Computed values

At the r2SCAN molecular dynamics level, one impact of a neutral 25 eV Ar atom on GaN(0001), with three Cl for every four top Ga atoms (incident along the normal, aimed at a point 0.1 Å from the highest Ga atom, on a line that passes 1.78 Å from Cl 1.8 Å above the top and 1.85 Å from Cl 1.8 Å above the top, slab at 0 K, depths below the host's highest atom, negative above it) (remark: the total energy wasn't well conserved; one trajectory, not a mean) shows a kinetic energy of the projectile at t = 41.8 fs of 5.69 eV, a kinetic energy of the projectile at t = 46.4 fs of 4.73 eV, a kinetic energy of the projectile at t = 138.4 fs of 0.60 eV, a kinetic energy of the projectile at t = 220.3 fs of 1.39 eV, a kinetic energy of the projectile at t = 270.8 fs of 1.49 eV and a kinetic energy of the projectile at t = 338.2 fs of 1.58 eV.
According to r2SCAN molecular dynamics, one impact of a neutral 50 eV Ar atom on amorphous SiO2 covered with Si-CH3 at 4.1 per 100 Å² (impinging along the normal, lateral distances 0.98 Å to H raised 1.2 Å above the top and 1.54 Å to H raised 1.4 Å above the top, 0 K slab, depths referenced to the host's top atom (positive below, negative above)) (remark: the total energy wasn't well conserved; one trajectory, not a mean; a learned potential made the glass) has a kinetic energy of the projectile at t = 27.8 fs of 28.41 eV, a kinetic energy of the projectile at t = 33 fs of 25.79 eV, a kinetic energy of the projectile at t = 60.3 fs of 19.02 eV, a kinetic energy of the projectile at t = 103.3 fs of 5.41 eV, a kinetic energy of the projectile at t = 187.6 fs of 2.54 eV and a kinetic energy of the projectile at t = 269.8 fs of 3.05 eV.